Calculated properties

r²SCAN run on molybdenum phosphide (MoP) [P-6m2, No. 187], phosphorus-site aluminum finished: Bader charge on Al = 1.59 e, local magnetic moment on Al = 0.0 Bohr magnetons, relaxation volume = 3.0 Å^3, closest Al-Mo contact = 2.53 angstrom, closest Al-P contact = 3.14 angstrom
ωB97M-V//ωB97X-D3(BJ) run on the gas-phase dissociative ionization e⁻ + C2H6 → C2H5⁺ + H + 2 e⁻, parent molecule: ethane finished: thermochemical threshold Eth(0 K) = 12.26 eV
rev-vdW-DF2//r2SCAN+rVV10 run on amorphous HfO2 surface with an OH density of 6.7 nm⁻², reaction C6H6N* + H2 → aniline + H* at a full inhibitor layer of aniline (bound by aniline + OH* → C6H6N* + H2O; 4.2 per nm²), 1.19 nm² of surface per supercell (remark: r2SCAN+rVV10 missed its lab check on layers' densities and losses; one patch of a glass that a learned potential made) finished: ΔE, separated reactants → adsorbed products = 0.90 eV, reaction energy including product desorption, relative to the separated reactants = 1.39 eV, byproduct desorption energy, E_des = 0.49 eV
r2SCAN + T-matrix and Boltzmann transport run on gallium(III) nitride (GaN), gallium-site lithium, 1×10²⁰ cm⁻³ of defects in the -2 charge state, neglecting phonon-carrier scattering (remark: this method missed its lab check on dopants that give free carriers; the defect's scattering is probably a little low) finished: mean defect-induced phonon scattering rate at 1 THz = 0.089 ns⁻¹, mean defect-induced phonon scattering rate at 1.5 THz = 0.44 ns⁻¹, mean defect-induced phonon scattering rate at 2 THz = 1.3 ns⁻¹, mean defect-induced phonon scattering rate at 3 THz = 6.6 ns⁻¹, mean defect-induced phonon scattering rate at 4 THz = 27 ns⁻¹, mean defect-induced phonon scattering rate at 6 THz = 66 ns⁻¹
HSE06 run on an O vacancy near the interface of amorphous Al2O3 on amorphous InGa3Zn2O8, 0.4 Å into the amorphous Al2O3 from interface 2, total charge +2, reaction: H in the O vacancy + H on a nearby anion → the vacancy + H2 (remark: one path at one site in one model; the H2 is bound to the site; an end point may not be fully relaxed; the end is hardly a minimum; more than one step, with one saddle converged; not checked against measurements) finished: reverse reaction barrier = 0.00 eV
HSE06 run on rutile SnO2 [P42/mnm], Mg on Sn's site, charge -1, spin 1/2, about Cs symmetry, nucleus: Sn with 6 O at 2.02 to 2.09 Å, 4.78 Å from the atom with the most spin, mean of 2 alike (remark: the isotropic part lacks core polarization) finished: A(¹¹⁹Sn) principal value (smallest in magnitude) = 13.5 MHz, ¹¹⁹Sn HFC tensor principal value (second largest in magnitude) = 16.9 MHz, principal ¹¹⁹Sn hyperfine coupling constant of largest magnitude = 17.0 MHz
PBEsol (partly with r2SCAN force constants) + T-matrix and Boltzmann transport run on beta-silicon nitride, silicon-site erbium, direction-averaged, q = -1, n_def = 1e20 cm⁻³, carrier-phonon scattering not included (remark: the same calculation in r2SCAN missed its lab check on dopants that give free carriers; the defect's scattering is probably a little low; this method makes the pure crystal's conductivity far too high) finished: κ_lat at 300 K with boundary scattering (L = 20 nm) = 14.8 W m⁻¹ K⁻¹, κ_lat at 300 K with boundary scattering (L = 100 nm) = 23.8 W m⁻¹ K⁻¹, κ_lat at 300 K with boundary scattering (L = 1000 nm) = 31.1 W m⁻¹ K⁻¹
ωB97X-D3(BJ) run on gaseous Sc(SH)⁻, doublet, anion of: (sulfanyl)scandium finished: Sc partial atomic charge (Hirshfeld) = -0.56 e, total Hirshfeld charge of the mercapto group = -0.44 e, Hirshfeld spin population on the Sc atom = 0.99, Hirshfeld spin population on the sulfanyl ligand = 0.01
RPBE + harmonic transition-state theory on rescaled rev-vdW-DF2 geometries and vibrations run on C diffusion toward the bulk at the Si-terminated CoSi2(111) surface, C at 2.0 at./nm², from its strongest binding site on the surface to its strongest within 2.58 Å below it (remark: not checked against measurements; the thin clean slab is slightly more stable with its upper planes slid) finished: rate constant at 200 °C expressed as log₁₀(k/s⁻¹) = 12.5, rate constant at 300 °C expressed as log₁₀(k/s⁻¹) = 12.6, rate constant at 400 °C expressed as log₁₀(k/s⁻¹) = 12.7
r²SCAN run on amorphous In-Ga-Zn oxide (In:Ga:Zn = 10:1:1), O atom (bonded to 3 In and 1 Ga at 2.09 to 2.24 Å), defect-free, quenched sample 4 (remark: such values missed their lab check; a learned potential made the glass; the sign means little, as η is near 1) finished: ¹⁷O quadrupolar coupling constant C_Q = 2.02 MHz, electric field gradient asymmetry parameter = 0.92
r2SCAN + Boltzmann transport with a constant relaxation time run on Ir3ScB [Pm-3m, No. 221], structure optimized with r2SCAN (remark: this method missed its lab check on Hall coefficients for a constant mean free path) finished: low-field Hall coefficient R0 at T = 295 K = 0.132 ×10⁻¹⁰ m³/C
transition-state theory on r2SCAN+rVV10 run on clean TiN(100), reaction imidazole → C3H3N2* + H* (by C-H scission, with the H going to the surface's N), surface cell area 1.16 nm², p = 10 Pa (remark: this method missed its lab check on sticking probabilities; its electronic state is in doubt; with estimated vibrations) finished: log10 of the prefactor of the reaction from the adsorbed state in s⁻¹ at 250 °C = 12.5, lg(k/s⁻¹) for the reaction starting from the adsorbed state, 250 °C = 3.2
PBEsol + dilute-defect thermodynamics run on ReAl6 [Cmcm, No. 63], rhenium-on-aluminum antisite, ..m site of multiplicity 8 (remark: not checked against measurements) finished: apparent activation energy of defect formation at 300 °C in the perfectly stoichiometric compound = 2.89 eV, apparent defect formation energy at 300 °C, 0.2 at.% excess Al = 4.16 eV, apparent defect formation energy at 300 °C, 0.2 at.% excess Re = 1.08 eV
transition-state theory with Eckart tunneling on r2SCAN-D4//ωB97X-D3(BJ) run on gas-phase oxidative addition Ir(C2H4)Cp + NH3 → IrH(C2H4)(NH2)Cp (remark: the same calculation in ωB97M-V missed its lab check on rates; overstated, as the saddle lies below the reactants; may be far slower at low pressure) finished: log₁₀[k∞(100 °C)/(cm³ molec⁻¹ s⁻¹)] = -11.6, log₁₀[k∞(200 °C)/(cm³ molec⁻¹ s⁻¹)] = -12.0, log₁₀[k∞(300 °C)/(cm³ molec⁻¹ s⁻¹)] = -12.2, log₁₀[k∞(400 °C)/(cm³ molec⁻¹ s⁻¹)] = -12.3
r2SCAN+rVV10 run on one Pt atom on free-standing monolayer 1H-MoS2 with one S vacancy in the upper face, at 6% biaxial tension (remark: this method missed its lab check) finished: binding energy at the global-minimum site with respect to the free atom, positive if bound = 6.24 eV, energy at the top of the pass-through barrier, relative to the atom far from the sheet = -4.27 eV, energy change on moving one Pt atom from the bulk to its most stable site = -0.13 eV, transition-state energy of through-layer migration, bulk platinum as reference = 1.84 eV
r2SCAN+rVV10 run on atomic N adsorbed on hydroxylated anatase TiO2(001), with 4.7 terminal OH per nm², 0.78 adsorbates per nm² (remark: the real surface's reconstruction is left out; at best metastable, as a reacted form is lower in r2SCAN+rVV10; a bond of the surface opens) finished: deformation energy of the surface = 4.80 eV, ΔE_int of the deformed adsorbate and slab = -6.19 eV, non-local dispersion part of the adsorption energy = -0.11 eV, ΔZPE of adsorption = 0.11 eV, ω_max of the adsorbate (harmonic) = 1342 cm^-1
transition-state theory on r2SCAN+rVV10 run on amorphous Al2O3 surface with an OH density of 7.2 nm⁻², MoO2Cl2 adsorbed on a full inhibitor layer of 1,2-ethanedithiol (bound by ethanedithiol + OH* → C2H5S2* + H2O; 2.7 per nm²), surface cell area 1.11 nm², p = 10 Pa (remark: not checked against measurements; one patch of a glass that a learned potential made; the slab has a lower form; with estimated vibrations) finished: log₁₀ of the equilibrium fractional surface coverage of the undissociated molecule at 400 °C, reactions excluded = -6.9
r2SCAN+rVV10 with PBEsol's Born charges and ε∞ run on a (001) superlattice of rock-salt MgO and CaO, 1 and 1 cation planes in turn, stress-free, space group P4/mmm, pseudocubic axes a ≤ b, single domain at 0 K and fixed strain (remark: not checked against measurements; r2SCAN+rVV10 misses the rise in permittivity seen in real (Be,Mg)O films) finished: effective dielectric permittivity across the layers for a field swing of ±1 MV/cm = 46.6, induced polarization P_ind (1 MV/cm, E ⊥ layers) = 4.03 μC/cm², energy stored per unit volume at 1 MV/cm along the layer normal = 1.90 J/cm³
RPBE//rev-vdW-DF2 run on dissociation of Al(CH3)3* into Al(CH3)2* and CH3* on the Rh(111) surface precovered with CH3 at 7.0 nm⁻², slab area 1.01 × 10⁻¹⁴ cm² per cell (remark: the saddle has no imaginary mode on a rigid slab; the saddle is mainly another motion than the bond's breaking) finished: transition-state energy referenced to the vapour-phase reactant = 2.25 eV
r2SCAN on PBEsol geometries run on copper dialuminide (CuAl2) [I4/mcm, No. 140], randomly distributed Cu vacancies, 36% of Cu sites, equivalent to 11.9 per 100 total lattice sites (remark: a cell changed shape, which a film might not allow) finished: estimated relative weight of Cu states in the Fermi-level PDOS = 43 %, estimated relative weight of Al states in the Fermi-level PDOS = 57 %
B2GP-PLYP-D3(BJ)//ωB97X-D3(BJ) run on gaseous LaF2⁻, singlet, anion of: lanthanum difluoride (remark: the ion may have a lower form) finished: relative electronic energy of the triplet (singlet = 0) = 0.53 eV
RPBE on rescaled r2SCAN geometries run on ruthenium metal (Ru) [P63/mmc, No. 194], self-supporting film (orientation (0001), thickness 1.71 nm), at 300 K, for charge transport in the [11-20] direction in a slab of 8 atomic planes (remark: not checked against measurements) finished: ballistic-limit G/W = 33.1 G₀/nm, ballistic conductance per unit area = 1.49 ×10¹⁵ S/m², area-normalized ballistic conductance relative to bulk = 1.04, conductivity normalised by its bulk value at the same constant τ = 0.893
r²SCAN run on t-phase (P42/nmc) ZrO2 with La dopants on 6.25% of cation sites and both compensating (1.56%) and uncompensated (3.12%) vacancies on the O sublattice, zero stress, one Zr30La2O61 special quasirandom structure (SQS) (remark: not checked against measurements) finished: shortest lattice parameter of the pseudocubic cell = 5.123 angstrom, intermediate-length cell edge in the pseudocubic setting = 5.129 angstrom, length of the longest pseudocubic cell edge = 5.236 angstrom
r²SCAN run on amorphous InGaZnO_x (In/Ga/Zn molar ratio 3/1/2), O atom (bonded to 3 In and 1 Zn; 2.71 Å from the defect) at an O vacancy holding one H (charge +1; as H on metal; the missing O was bonded to 3 In; nearest metals In at 2.0 Å, In at 2.3 Å, In at 2.5 Å, Zn at 3.6 Å and In at 3.7 Å) (remark: such values missed their lab check; a learned potential made the glass) finished: ¹⁷O quadrupolar coupling constant C_Q = -1.91 MHz, electric field gradient asymmetry parameter = 0.60
r²SCAN run on zincblende SiGe, silicon-site platinum, ordered phase of the alloy, minimum-energy defect configuration at each q (remark: the same atoms are lower as another defect; the spin is unsure; not checked against measurements) finished: (0/+) donor level above the valence band = 0.18 eV, pressure coefficient of ε(+1/0) − EV = -4 meV/GPa, d(EC − ET)/dp, +1/0 level = -13 meV/GPa
optB88-vdW//r2SCAN+rVV10 run on amorphous SiO2 surface with an OH density of 4.1 nm⁻², reaction O-[C3H9Si]* + Ru(EtCp)2 → O-Ru(EtCp)* + [C3H9Si]EtCp (Ru(EtCp)2 = bis(ethylcyclopentadienyl)ruthenium) at a full inhibitor layer of hexamethyldisilazane (bound by SiMe3(NHSiMe3) + H* → SiC3H9* + SiC3H11N; 2.8 per nm²), 1.45 nm² of surface per supercell (remark: not checked against measurements; from a constrained structure, not a true saddle; one patch of a glass that a learned potential made; the slab has a lower form) finished: apparent barrier (transition state vs. separated reactants) = 3.29 eV, ETS − EIS, with the adsorbed state as initial state (IS) = 4.10 eV
r2SCAN+rVV10 run on Sn(NMe2)4 adsorbed on Si(110), with one H on each top Si atom, coverage 0.80 per nm², intact finished: shortest nonbonded distance from N of the adsorbed species to H of the substrate surface = 2.54 angstrom, largest adsorption-induced change in C-H bond length = 0.013 angstrom
r2SCAN with spin–orbit coupling + Boltzmann transport with a constant mean free path run on Mg2BaGe2 [I4/mmm, No. 139], structure optimized with r2SCAN (remark: the same calculation in r2SCAN missed its lab check; the mean Hall coefficient's sign depends on the scattering that is assumed) finished: ordinary Hall effect (OHE) coefficient in a weak a-axis magnetic field at 295 K (negative for electrons) = 2.40 ×10⁻¹⁰ m³/C, initial slope dρ_H/dB of the ordinary Hall resistivity at 295 K for B ∥ c (negative if electron-like) = -2.44 ×10⁻¹⁰ m³/C, ordinary Hall coefficient R0 in the weak-field limit at 295 K, averaged over directions (negative for electron-like carriers) = 0.791 ×10⁻¹⁰ m³/C
RPBE//rev-vdW-DF2 run on bond cleavage in PH3* yielding PH2* and H* on the Mo/N-terminated (001) facet of β-phase Mo2N (remark: the saddle is mainly another motion than the bond's breaking) finished: activation barrier relative to the adsorbed reactant = 0.17 eV, transition-state energy referenced to the vapour-phase reactant = -0.52 eV
r2SCAN+rVV10//rev-vdW-DF2 run on the reaction CH3N* → CH2N* + H* on Mo(111) (remark: not checked against measurements) finished: reaction energy for separately adsorbed reactants and products = -0.29 eV
r²SCAN run on O-deficient site (V_O) with 2 H added, close to the a-HfO2/a-SiO2 interface, in the amorphous HfO2, 0.3 Å away from interface 1 (remark: one site in one model; not checked against measurements) finished: BE (positive if bound) vs. 2 separate interstitial H 4.0 Å into a-SiO2, EF set at the a-HfO2 CBM = 1.72 eV
LDA run on 4-layer stack of GaS in AbbA BccB CaaC AbbA stacking, stacking notation starts at the bottom, capitals mark anions (remark: not checked against measurements) finished: a (constrained to the monolayer lattice constant aML) = 3.532 angstrom, electrostatic potential step Δφ across the slab (vacuum above minus below) = -69.4 mV, OOP 2D polarization (positive when pointing up) = -0.614 pC/m